Calculated properties

Compound  Symmetry  System  Method  Remark  Result
Mn at the Σ5 (001) twist grain boundary in fcc Cu  -  substituting for Cu, 1.56 solute atoms per nm²  LDA + Landauer transport  the same calculation in r2SCAN missed its lab check on pure metals' clean boundaries; what a magnetic solute adds depends strongly on the functional; may not be converged  specific resistance of one spin channel alone (spin up) 0.326 fΩ m²; specific resistance of one spin channel alone (spin down) 0.593 fΩ m²
hydroxylated α-Al2O3(0001), with 15.3 bridging OH per nm²  -  C atom (in a molecule with no bond to the surface; bonded to 2 C and Si) of intact adsorbed SiPh(OMe)3, coverage 0.73 per nm²  r2SCAN+rVV10  -  bond length C-C 1.40 Å; bond length C-Si 1.84 Å; height above the adsorbate-free surface's top heavy atom 3.2 Å
β-Si3N4(0001) with surface densities of 6.0 NH2/nm² and 6.0 NH/nm²  -  etch step (*N)2(*NH)SiF + HF(g) → (*N)2SiF2···*NH2 (HF adding across the Si-N back bond (to *NH), with a neighbouring group of the surface as the proton's relay), 1.50 nm² supercell  transition-state theory on r2SCAN+rVV10  this method missed its lab check on barriers; a higher saddle may lie on the way; other bonds change too  log10 of the rate of crossing the barrier in s⁻¹ (from the gas at 1 Torr, per free site, 250 °C) -3.3; log10 of the rate of crossing the barrier in s⁻¹ (from the gas at 1 Torr, per free site, 600 °C) -1.3; log10 of the rate constant of crossing the barrier in s⁻¹ (from the adsorbed state, 25 °C) -10.3; log10 of the rate constant of crossing the barrier in s⁻¹ (from the adsorbed state, 250 °C) -0.8; log10 of the rate constant of crossing the barrier in s⁻¹ (from the adsorbed state, 600 °C) 4.3
a-In–Ga–Zn–O with cation ratio In:Ga:Zn = 2:3:1  -  O atom (bonded to 2 In, 1 Ga and 1 Zn; 2.52 Å from the defect) at interstitial H (charge -1; as H on metal; nearest metals Ga at 1.9 Å, Ga at 2.0 Å, In at 2.0 Å, Zn at 2.6 Å and In at 3.3 Å)  r2SCAN  not checked against measurements; a learned potential made the glass; usually not the lowest form at this charge; without the cell's charged background, about 0.2 eV higher per unit of positive charge; with the core hole its sign may differ  initial-state O 1s binding-energy shift (relative to its element's mean in the defect-free film) 0.54 eV; initial-state O 1s binding-energy shift (relative to the same atom without the defect) -0.02 eV
fluorinated anatase TiO2(101) with an F coverage of 10.3 nm⁻²  -  reaction Ti* + F* + HCOOH(g) → Ti(HCOO)* + HF(g) at a top Ti atom (originally bonded to 4 O and 2 F), 1.16 nm² supercell  r2SCAN+rVV10  not checked against measurements  reaction energy of the ligand's uptake 0.45 eV
a-In–Ga–Zn–O with cation ratio In:Ga:Zn = 2:1:3  -  O atom (bonded to 2 In and 2 Zn; 2.72 Å from the defect) at interstitial H (charge -1; as H on metal; nearest metals Zn at 1.5 Å, Zn at 1.8 Å, Zn at 1.9 Å, Zn at 2.9 Å and Zn at 3.4 Å)  r2SCAN  such values missed their lab check; a learned potential made the glass; usually not the lowest form at this charge; includes a lasting rearrangement of the glass  quadrupole coupling C_Q of ¹⁷O -1.90 MHz; field-gradient asymmetry η 0.19
HfZrO4  Pc  Al on Hf's site, net spin 2 μB at charge +1 and 1 μB at charge 0  HSE06  the same atoms are lower as another defect; such values missed their lab check  effective phonon energy (charge +1, along the +1/0 configuration coordinate) 26 meV; relaxation energy (charge 0, from the geometry of charge +1) 1.54 eV; Huang Rhys factor (charge 0, from the geometry of charge +1) 42; effective phonon energy (charge 0, along the +1/0 configuration coordinate) 33 meV; emission width at 0 K (electron capture at charge +1) 0.49 eV
SiH3SiH2 on Ru/Si-terminated RuSi(110) (CsCl type) with 7.2 Cl/nm² precoverage  -  supercell area of 0.97 nm²  r2SCAN+rVV10//rev-vdW-DF2  the same calculation in rev-vdW-DF2 missed its lab check on clean surfaces; the surface itself rearranges; an adsorbate has partly split; a bond is so stretched that an adsorbate may be little more than its pieces; an adsorbed state may be short-lived; the clean surface was searched harder than the layer  change in adsorption energy from the clean surface (positive if weaker) 1.31 eV
reaction Ru(acac)3* → Ru(CH3C(O)CHC(CH2)O)(acac)2* + H* on Ru(10-15) precovered with 1.2 acac per nm²  -  1.69 nm² cell, acac: acetylacetonate  harmonic transition-state theory on RPBE//rev-vdW-DF2  may be too fast, as any rise to the separated fragments isn't counted  log10 of the reaction probability per collision from the gas (300 °C, if the layer doesn't block it) -24.5
TS(CrO2Cl2 + Si2Cl6 → CrO2(SiCl3)Cl + SiCl4, gas-phase silylation)  -  on the singlet surface  ωB97X-D3(BJ)  -  magnitude of the imaginary frequency 129 cm-1; Cr-Si distance (additional bond between the two reactants) 2.73 Å; Cr-Si Mayer bond order (additional bond between the two reactants) 0.36; total Hirshfeld charge on the first reactant's atoms -0.11 e
monoclinic (P21/c) Hf0.5Zr0.5O2 with K on 6.25% of the cation sites and compensating vacancies on 4.69% of the O sites  -  stress-free, one quasi-random Hf15Zr15K2O61 cell  PBEsol  -  mean static permittivity (at fixed strain) 18.9; lowest principal static permittivity (at fixed strain) 16.1; middle principal static permittivity (at fixed strain) 20.1; highest principal static permittivity (at fixed strain) 20.4
C2H4 on unpassivated, bare Al(111)  -  molecular adsorbate, areal density 0.91 nm⁻²  RPBE  -  shortest bond from adsorbate C to surface Al 2.07 Å
third transition state in the aqueous oxidation of the Si-Si bond of SiH3-SiH3 (a cluster model of silicon) by HO2⁻  -  no further explicit waters, etchant at 1 mol/L, multistep oxidation; at this point: Si-O forms, Si-Si breaks and O-O breaks  ωB97M-V/SMD//B3LYP-D4  -  Si-Si Wiberg bond order (bond to the leaving group) 0.65; intrinsic atomic orbital charge on the central Si 0.72 e; intrinsic atomic orbital charge on the leaving Si 0.24 e
bare Mo(110)  -  Ru atom (bonded to 5 C, and to 4 Mo of the surface) of intact adsorbed (benzene)(1,3-cyclohexadiene)ruthenium, coverage 0.89 per nm²  RPBE ΔSCF on r2SCAN+rVV10 geometries  its lab check passed, but had no case like this; partly dissociated, with a bond stretched by over 18%; its calibration, in a metal, may not carry over; less sure for a transition metal in a compound  core-level Ru 3d5/2 binding energy (from the Fermi level, calibrated to one measured line) 279.62 eV
AlCo  Pm-3m, #221  free-standing [100] nanowire (d = 2.11 nm), 88 atoms per unit cell, composition Al44Co44, T = 300 K, transport along the wire axis  RPBE on rescaled PBEsol geometries  not checked against measurements  ballistic conductance (Fermi level shifted by -0.2 eV) 25.5 G₀; ballistic conductance (Fermi level shifted by -0.1 eV) 24.7 G₀; ballistic conductance (Fermi level shifted by +0.1 eV) 25.3 G₀; ballistic conductance (Fermi level shifted by +0.2 eV) 28.7 G₀
Ru_Al substitutional defect at the Σ7 (321)[-111] symmetric tilt GB in NiAl (CsCl type)  -  1 solute atom per 0.92 nm²  r2SCAN  not checked against measurements  segregation energy from a substitutional site in bulk NiAl (negative if bound) (most stable site) -0.62 eV
SiO2 on Si0.75Ge0.25(001) pseudomorphic to Si  -  Si dangling bond (backed by two Si and one Ge, a model of the Pb1 centre) with added S near the interface, 1.0 Å deep in Si0.75Ge0.25, measured from interface 1  r2SCAN  one site in one model; a lower structure may be missing; the passivant also bonds to other atoms; its rebonding leaves an atom further out short of a bond; its depth differs with its charge; the same calculation in HSE06 missed its lab check  transition level above valence band of Si0.75Ge0.25 (0/-1) 0.56 eV
α-quartz SiO2  -  Ir_Si, charge -2, spin 1/2, about C1 symmetry, nucleus: Ir with 4 O at 1.98 to 2.05 Å, part of the defect and with the most spin  HSE06  transition-metal guests' couplings missed their lab check; much of the isotropic part may be the PAW potential's error; the PAW potential made test molecules' isotropic parts too large; the orbital term is left out, and may be large; the isotropic part lacks core polarization; in a test radical the isotropic part was over 25% off the all-electron value  isotropic ¹⁹³Ir hyperfine coupling a -59.1 MHz
As2Se3 in the amorphous state  -  one CO molecule, at the bottleneck in one periodic cell, closest contact 2.77 Å between C of the gas and As of the glass, opening centred 2.24 Å from the nearest atom of the undisturbed structure  PBE0-D3(BJ) on r2SCAN+rVV10 geometries  not checked against measurements; a learned potential made the glass; one of the path's saddles is unconfirmed, so the barrier may be too low; a lower path may be missing  barrier to permeation (highest point of the easiest path through the glass, relative to the free gas) 0.74 eV; barrier to diffusion (highest point of the easiest path through the glass, relative to the lowest site) 0.96 eV
Al-doped, O-deficient tetragonal ZrO2 (P42/nmc) with Al on 12.5% of cation sites and compensating vacancies on 3.12% of O sites  -  polar-phase (001) in-plane lattice, ε∥ = -2%, this phase in its lowest-energy epitaxial orientation, single quasirandom Zr28Al4O62 supercell  r2SCAN+rVV10  the tetragonal cell is distorted, and is tetragonal only on average  effective coordination number of Al 4.2; mean bond length of Al 1.816 Å; effective coordination number of Zr 6.6; mean bond length of Zr 2.138 Å; effective coordination number of O 3.1; mean bond length of O 2.082 Å
the first transition state in the aqueous oxidation of the Si-C bond of Si(OH)F2-CH2SiH3 (a cluster model of SiC or SiCO) by HO2⁻  -  3 further explicit waters, etchant at 1 mol/L, multistep oxidation; at this point: Si-O forms  B3LYP-D4/C-PCM  -  Si-C distance (bond to the leaving group) 1.842 Å; magnitude of the imaginary frequency 67 cm-1; Si-O distance (forming bond) 2.565 Å; angle between the forming bond and the bond to the leaving group 80 degrees
CH3OH(ads) → CH3O(ads) + H(ads) on acetylacetonate-covered Rh(111) (1.9 ligands/nm²)  -  1.57 nm² cell, acac: acetylacetonate  harmonic transition-state theory on optB88-vdW//rev-vdW-DF2  the same calculation in rev-vdW-DF2 missed its lab check on clean surfaces' barriers; the barrier may be too high, as the path starts above the reactants' lowest state  log10 of the forward rate constant in s⁻¹ (200 °C) 3.5; log10 of the forward rate constant in s⁻¹ (300 °C) 5.2; log10 of the forward rate constant in s⁻¹ (400 °C) 6.5; log10 of the backward rate constant in s⁻¹ (300 °C, per site at unit coverages) 5.7
reaction of adsorbed MoO2Br2 with adsorbed SiCl3 to adsorbed MoO2Br and adsorbed SiBrCl3 on Mo/Si-terminated tetragonal MoSi2(110)  -  -  optB88-vdW//rev-vdW-DF2  this method puts whole depositions too far uphill  reaction energy (each species adsorbed separately) 0.49 eV
H3O⁺-assisted hydrolysis of Ge(OH)3–OGe(OH)3 (a cluster mimicking GeO2) at the Ge–O bond in water  -  4 additional explicit H₂O, etchant at 1 mol L⁻¹, associative reaction path  ωB97M-V/C-PCM//B3LYP-D4  this method missed its lab check; in ωB97M-V/SMD it lies below a neighboring minimum, so is no barrier from that side; probably too high, as the hydronium must stay beside the bond  Gibbs energy of the second transition state relative to the separated reactants (H transfer, 25 °C) 40.3 kJ/mol; Gibbs energy of the third transition state relative to the separated reactants (H transfer, 25 °C) 35.4 kJ/mol
Al,Sc-codoped polar orthorhombic (Pca2_1) Hf0.5Zr0.5O2 with Al on 3.12% and Sc on 3.12% of the cation sites and compensating vacancies on 1.56% of the O sites  -  zero stress, single Hf15Zr15AlScO63 SQS, homogeneous polarization switching via the tetragonal phase  HSE06 on r2SCAN+rVV10 geometries  -  computed band gap (at the transition state) 5.7 eV
Al7InN8  Cm, #8  Ce_In, ordered alloy  HSE06  not checked against measurements  highest stable charge 1 e; lowest stable charge 0.00 e
(NH2 + H)/AlN(10-10) (one Al-NH2 bond per top Al, one N-H bond per top N)  -  surface N atom (bonded to 2 H and Al, and to Al of the adsorbate; 0.1 Å above the adsorbate-free surface's top heavy atom; one of 2 alike) beside intact adsorbed AlCl3, surface coverage 1.08 nm⁻²  r2SCAN on r2SCAN+rVV10 geometries  -  Bader charge of N (ground state) -1.66 e; Bader charge of N (with the core hole, counting its charge) -1.46 e
a-In–Ga–Zn–O with cation ratio In:Ga:Zn = 4:1:1  -  In atom (bonded to 6 O; 3.23 Å from the defect) at an O vacancy holding one H (charge +1; as H on metal; the missing O was bonded to 3 In and 1 Zn; nearest metals In at 2.2 Å, In at 2.3 Å, Zn at 2.5 Å, In at 2.6 Å and Ga at 3.3 Å)  r2SCAN  not checked against measurements; a learned potential made the glass; without the cell's charged background, about 0.2 eV higher per unit of positive charge; with the core hole its sign may differ  initial-state In 1s binding-energy shift (relative to its element's mean in the defect-free film) 0.17 eV; initial-state In 1s binding-energy shift (relative to the same atom without the defect) -0.05 eV
polar orthorhombic (Pca21) HfO2 with Sc on 6.25% of the cation sites and P on 6.25% of the cation sites  -  stress-free, one quasi-random Hf28Sc2P2O64 cell  LDA  -  mean static permittivity (at fixed strain) 24.2; static permittivity along the long axis a (at fixed strain) 19.7; static permittivity along b (at fixed strain) 26.8; static permittivity along the polar axis c (at fixed strain) 26.2
GaN(0001) with 3 F per 4 outermost Ga atoms, after adsorbing 3.8 HF per nm²  -  removal of one surface atom as GaF3(g), 1.05 nm² supercell  rev-vdW-DF2//r2SCAN+rVV10  not checked against measurements; a rebuilt layer, which a real surface needn't reach; an upper bound; the polar slab has an unscreened field  removal energy (at the easiest site found, with any ligands taken from the surface) 3.90 eV
BN  -  PKA on the N sublattice, h-BN structure, bonded to 3 B, 192-atom cell, 0 K, r2SCAN+rVV10 lattice parameters, PKA direction [1 -0.27 -0.73 -0.74] in four-index notation, 64° off-bond, 0.7 Å impact parameter on the B atom 4.0 Å ahead  r2SCAN molecular dynamics  -  farthest excursion of the struck atom (after a recoil of 11.9 eV) 1.53 Å; farthest excursion of the struck atom (after a recoil of 14.3 eV) 1.74 Å; farthest excursion of the struck atom (after a recoil of 17.2 eV) 2.00 Å; farthest excursion of the struck atom (after a recoil of 20.6 eV) 3.00 Å; farthest excursion of the struck atom (after a recoil of 24.8 eV) 3.17 Å; farthest excursion of the struck atom (after a recoil of 27.1 eV) 3.03 Å
outdiffusion of atomic oxygen at the aluminum/iridium-terminated IrAl(110) surface  -  weakest-bound of 3 O adatoms per supercell (5.9 atoms/nm²), from its preferred site 2.15 to 4.3 Å below the surface to its preferred subsurface site in the top 2.15 Å, others still adsorbed  RPBE on rescaled rev-vdW-DF2 geometries  not checked against measurements; a whole plane shifted sideways, so it may depend on the slab's size; the saddle leads to a state with another adatom moved  overall barrier (without zero-point energy) 0.62 eV